{"formula": "CsBiCuCl5", "sg": "C2/c", "xc": "r²SCAN+rVV10", "Bi NQCC (absolute value) [MHz]": 177, "highest Bi NQR frequency [MHz]": 29.4, "principal EFG component V_zz at the Cu site [×10²¹ V/m²]": -0.60, "(V_xx − V_yy)/V_zz at the Cu site": 0.04, "Cu NQCC (absolute value) [MHz]": 3.20, "highest Cu NQR frequency [MHz]": 1.60}
{"formula": "Bi2CdZrO6", "sg": "R3, no. 146", "xc": "DFT (r2SCAN)", "average net Bader charge per Bi atom [e]": 1.93, "average net Bader charge per Cd atom [e]": 1.32, "average net Bader charge per Zr atom [e]": 2.61, "average net Bader charge per O atom [e]": -1.30}
{"formula": "LiBrCl4", "sg": "P-1, no. 2", "xc": "r²SCAN+rVV10 shifted to the HSE06 gap", "long-wavelength index of refraction": 2.17, "high-frequency dielectric constant ε_∞": 4.72, "refractive index at a wavelength of 589 nm": 2.36, "birefringence in the long-wavelength limit": 0.927, "birefringence at a wavelength of 589 nm": 1.188, "Abbe value": 7.5}
{"formula": "BaZn2F6", "sg": "P-31m, no. 162", "xc": "DFT (r2SCAN)", "VB1–VB2 splitting [eV]": 0.05}
{"formula": "MnPt5Bi", "sg": "P4/mmm, no. 123", "xc": "DFT (r2SCAN)", "Bi NQCC (absolute value) [MHz]": 140, "highest Bi NQR frequency [MHz]": 23.4}
{"formula": "MgPd2Sb2", "sg": "Pmmn, no. 59", "xc": "DFT (r2SCAN)", "plasma frequency ω_p [eV]": 4.26, "rms Fermi velocity ⟨v_F²⟩^(1/2) [×10⁵ m/s]": 5.23, "ρ_0λ product [×10⁻¹⁶ Ω m²]": 16.3, "lowest plasma frequency ω_p [eV]": 3.66, "largest principal value of ω_p [eV]": 4.57, "ρλ product along the best axis [×10⁻¹⁶ Ω m²]": 14.4}
{"formula": "NbV3Mo", "sg": "C2/m, no. 12", "xc": "DFT (r2SCAN)", "minimum vanadium–molybdenum bond distance d_min [Å]": 2.59, "NN V–V separation [Å]": 2.60, "minimum niobium–vanadium bond distance d_min [Å]": 2.63}
{"formula": "C12H12FNO3", "sg": "P-1, no. 2", "xc": "r²SCAN+rVV10", "enthalpy of formation [eV per atom]": -0.31}
{"formula": "BaLaAuTe2Se", "sg": "Cmcm", "xc": "r²SCAN+rVV10", "Se 4p-band center vs. VBM (occupied states) [eV]": -2.86}
{"formula": "La4Rh3Si", "sg": "Pmm2", "xc": "DFT (r2SCAN)", "average Bader volume per La atom [Å^3]": 23.1, "average Bader volume per Rh atom [Å^3]": 26.1, "average Bader volume per Si atom [Å^3]": 24.4}
{"formula": "NiMnTe", "sg": "F-43m, no. 216", "xc": "DFT (r2SCAN)", "λ at the reflectance dip [nm]": 400, "dip reflectance [%]": 42}
{"formula": "Pd6PtBi", "sg": "P4/mmm, no. 123", "xc": "DFT (r2SCAN)", "reflectivity for light of wavelength 450 nm [%]": 59, "reflectivity for light of wavelength 550 nm [%]": 60, "reflectivity for light of wavelength 633 nm [%]": 63, "reflectivity for light of wavelength 650 nm [%]": 64}
{"formula": "Y2Cu3Ga", "sg": "Imm2, no. 44", "xc": "DFT (r2SCAN)", "Y 4d PDOS at E_F (states/eV/Y atom)": 1.10, "Cu 3d PDOS at E_F (states/eV/Cu atom)": 0.13, "Ga 4s PDOS at E_F (states/eV/Ga atom)": 0.032, "Ga 4p PDOS at E_F (states/eV/Ga atom)": 0.84}
{"formula": "FrRbSe2", "sg": "P-62m, no. 189", "xc": "r²SCAN+rVV10", "distance to the convex hull [meV/atom]": 26, "crystal density [g/cc]": 4.55, "ΔE_f with SOC [eV per atom]": -1.084}
{"formula": "Na3Cr2TiS6", "sg": "C2/m, no. 12", "xc": "DFT (r2SCAN)", "net spin moment [μB per atom]": 0.00}
{"formula": "NbAs", "sg": "P63/mmc, no. 194", "xc": "DFT (r2SCAN)", "average Bader volume per Nb atom [Å^3]": 14.7, "average Bader volume per As atom [Å^3]": 20.5}
{"formula": "NbRu3P2", "sg": "Pmc21, no. 26", "xc": "DFT (r2SCAN)", "average Bader volume per Nb atom [Å^3]": 12.7, "average Bader volume per Ru atom [Å^3]": 14.5, "average Bader volume per P atom [Å^3]": 12.9}
{"formula": "BaSrAgZn", "sg": "Amm2, no. 38", "xc": "DFT (r2SCAN)", "principal EFG component V_zz at the Ba site [×10²¹ V/m²]": -2.11, "(V_xx − V_yy)/V_zz at the Ba site": 0.17, "Ba NQCC (absolute value) [MHz]": 12.1, "highest Ba NQR frequency [MHz]": 6.06, "principal EFG component V_zz at the Sr site [×10²¹ V/m²]": 2.16, "(V_xx − V_yy)/V_zz at the Sr site": 0.81}
{"formula": "LaMgAl4", "sg": "P6/mmm, no. 191", "xc": "DFT (r2SCAN)", "real part of the dielectric function at 633 nm": -11, "imaginary part of the dielectric function at 633 nm": 25}
{"formula": "RhPt3B2", "sg": "Pm, no. 6", "xc": "DFT (r2SCAN)", "real part of the dielectric function at 633 nm": 2.4, "imaginary part of the dielectric function at 633 nm": 18}
{"formula": "Cs2SrCu2I6", "sg": "C2/m, no. 12", "xc": "r²SCAN+rVV10", "average net Bader charge per Cs atom [e]": 0.85, "average net Bader charge per Sr atom [e]": 1.52, "average net Bader charge per Cu atom [e]": 0.35, "average net Bader charge per I atom [e]": -0.65}
{"formula": "C14H11IN2S", "sg": "P-1", "xc": "r²SCAN+rVV10", "number of electrons in occupied 3p states per S atom": 3.9, "S 3p-band center vs. VBM (occupied states) [eV]": -2.78, "number of electrons in occupied 5p states per I atom": 4.9, "I 5p-band center vs. VBM (occupied states) [eV]": -2.28}
{"formula": "Mg5IrPt4", "sg": "P4/mmm", "xc": "DFT (r2SCAN)", "spectral width of the hyperbolic regime [eV]": 0.00, "average interband ε₂ between 800 and 2500 nm": 40}
{"formula": "Ag2In2SiS6", "sg": "Cc, no. 9", "xc": "DFT (r2SCAN)", "electron effective mass [m_e]": 0.26}
{"formula": "LiMgPb2", "sg": "P4/mmm, no. 123", "xc": "DFT (r2SCAN)", "average net Bader charge per Li atom [e]": 0.87, "average net Bader charge per Mg atom [e]": 1.45, "average net Bader charge per Pb atom [e]": -1.16}
{"formula": "Hf2Ni6Ge", "sg": "P-3m1, no. 164", "xc": "DFT (r2SCAN)", "worst-axis ρ_0λ [×10⁻¹⁶ Ω m²]": 17.0}
{"formula": "LaPdCd2", "sg": "Cmcm, no. 63", "xc": "DFT (r2SCAN)", "reflectivity for light of wavelength 450 nm [%]": 53, "reflectivity for light of wavelength 550 nm [%]": 59, "reflectivity for light of wavelength 633 nm [%]": 55, "reflectivity for light of wavelength 650 nm [%]": 53}
{"formula": "Ti4Mo3Cu", "sg": "Pmmm, no. 47", "xc": "DFT (r2SCAN)", "number of electrons in occupied 3d states per Ti atom": 2.9, "E_F-referenced center of mass of the occupied Ti 3d partial DOS [eV]": -1.53, "number of electrons in occupied 4d states per Mo atom": 5.5, "E_F-referenced center of mass of the occupied Mo 4d partial DOS [eV]": -1.73, "number of electrons in occupied 3d states per Cu atom": 9.6, "E_F-referenced center of mass of the occupied Cu 3d partial DOS [eV]": -3.48}
{"formula": "Y3Cu2Si3", "sg": "Cmcm, no. 63", "xc": "DFT (r2SCAN)", "principal EFG component V_zz at the Cu site [×10²¹ V/m²]": 4.65, "(V_xx − V_yy)/V_zz at the Cu site": 0.26, "Cu NQCC (absolute value) [MHz]": 24.7, "highest Cu NQR frequency [MHz]": 12.5}
{"formula": "Sc2MgRh4Ga", "sg": "P4/mmm", "xc": "DFT (r2SCAN)", "remark": "metallic, and in good metals electrons carry most of the heat", "electronic heat conductivity λ_e at 300 K by the Wiedemann–Franz–Lorenz law [W/m·K]": 93, "bulk-to-shear modulus ratio": 2.12, "longitudinal speed of sound [km s⁻¹]": 5.63, "transverse acoustic velocity [km s⁻¹]": 3.03, "Debye sound velocity v_D [km s⁻¹]": 3.38, "Debye characteristic temperature [K]": 407, "minimum phonon thermal conductivity [W/m·K]": 1.1}
{"formula": "Nd5Pm3N8", "sg": "R-3m, no. 166", "xc": "DFT (r2SCAN)", "VB1–VB2 splitting [eV]": 0.00}
{"formula": "Mg", "sg": "R-3m, no. 166", "xc": "DFT (r2SCAN)", "average Bader volume per Mg atom [Å^3]": 19.9}